Compound & Space group & System & Method & Remark & Result \\
\hline
CuGeTi & I4/mmm, No. 139 & Al-for-Ge substitution (Al_{Ge}), substitution level 1/18 & DFT (PBEsol) & - & D(E) averaged from about 0.4 eV below to about 0.4 eV above EF 0.457 states/eV per atom \\
H4La2Po & R-3m, No. 166 & neutral interstitial Cu atom (Cu_{i}), vs. pure elements, 49 atoms/cell & r2SCAN+rVV10 & - & E_form 1.52 eV \\
PdAu6 & P4/mmm & Hg substituting for Au (10-fold site), 1 in 24 & DFT (PBEsol) & - & D(E) averaged from about 0.4 eV below to about 0.4 eV above EF 0.304 states/eV per atom \\
CuNiS3Sb & P212121, No. 19 & (010)-oriented surface, 3.7 Å thick & DFT (r2SCAN) & - & average nearest-neighbor distance ⟨dNN⟩ 2.204 Å; slab thickness d between the centres of the outermost atoms 3.007 Å; minimum interatomic distance 2.061 Å \\
AsCdCs2H & P21/m, No. 11 & (100)-oriented surface, 21.7 Å thick & hybrid DFT (HSE06) & - & calculated lowest direct bandgap 1.645 eV \\
CGaV2 & P63/mmc, No. 194 & - & DFT (LDA) & doubtful: it includes the strain energy of another functional's geometry & E_f -0.59 eV/atom \\
NiRu4 & Immm, No. 71 & (010)-oriented surface, 5.5 Å thick & DFT (LDA) & - & workfunction 4.90 eV \\
Al7F2Ga7O12 & P-1, No. 2 & middle one of the dopant pairs & r2SCAN+SOC & doubtful: it includes the strain energy of another functional's geometry & pair interaction energy (negative = attractive) -0.155 eV \\
BaSbTl & P63mc, No. 186 & (10-10)-oriented surface, 12.6 Å thick & WC & - & E_vac − E_VBM 2.87 eV \\
NiCu3 & R-3m & - & hybrid DFT (HSE06) & - & mean atomic volume 11.5 Å^3/atom \\
HfN4Ti7 & Imm2, No. 44 & - & DFT (PBEsol) & - & E_f -1.44 eV/atom \\
AlCo4Ir & F-43m, No. 216 & - & DFT (r2SCAN) & - & a-axis length 6.605 Å; ρ_calc 10.49 g/cm³; average nearest-neighbor distance ⟨dNN⟩ 2.455 Å; mean nearest-neighbour (NN) distance of aluminum for a coordination number of 16 2.767 Å \\
CaScNi2Al4 & Amm2 & Y substituting for Ca, 1 in 4 & DFT (r2SCAN) & - & substitution energy E_sub -0.92 eV \\
BiSb3S2Se2Te2 & Pm & - & r2SCAN+D3(BJ) & doubtful: the cell and its end members may not have kept one structure & Sb2SSeTe–Bi2SSeTe mixing energy (P21/m endmembers as reference) 9.572 meV atom⁻¹ \\
As2B4PSb & R3m, No. 160 & C-for-B substitution (C_{B}) (next to 4 As), substitution level 1/16 & PBEsol+D3 & doubtful: it includes the strain energy of another functional's geometry & substitution energy E_sub 2.95 eV \\
AgAlO8SSe & Cm, No. 8 & - & DFT (PBEsol) & doubtful & mh* (harmonic average over directions) 3.649 m_0 \\